When monoclinic (P21/c) Hf0.5Zr0.5O2 with Ga on 12.5% of the cation sites and compensating vacancies on 3.12% of the O sites (clamped to the polar phase's (001) plane at +2% biaxial strain, in its own lowest orientation, one quasi-random Hf14Zr14Ga4O62 cell) is calculated with HSE06 on r2SCAN+rVV10 geometries (remark: not checked against measurements; the polar phase is strongly distorted), the energy relative to the polar Pca21 film is -79.1 meV per formula unit.

We ran DFT (PBEsol) on monoclinic (P21/c) HfO2 with Be on 3.12% of the cation sites and compensating vacancies on 1.56% of the O sites (clamped to the polar phase's (111) plane at +2% biaxial strain, in its own lowest orientation, one quasi-random Hf31BeO63 cell) (remark: not checked against measurements) and found that its energy relative to the polar Pca21 film is -25.3 meV per formula unit.

When polar orthorhombic HfO2 (space group 29) with cation-site Sr at 6.25% and compensating O vacancies on 3.12% of the O sublattice (epitaxially strained to the (001) plane of the polar phase at -2% biaxial strain, in its own lowest-energy orientation, single Hf30Sr2O62 SQS) is calculated with DFT (r2SCAN) (remark: not checked against measurements), the energy relative to the polar Pca21 film is -23.2 meV per formula unit.

We ran HSE06 on r2SCAN+rVV10 geometries on polar orthorhombic Hf0.5Zr0.5O2 (space group 29) with cation-site Zn at 3.12% and compensating O vacancies on 1.56% of the O sublattice (epitaxially strained to the (111) plane of the polar phase at 0% biaxial strain, in its own lowest-energy orientation, single Zr16Hf15ZnO63 SQS) (remark: not checked against measurements) and found that its energy relative to the polar Pca21 film is 0.0 meV per formula unit.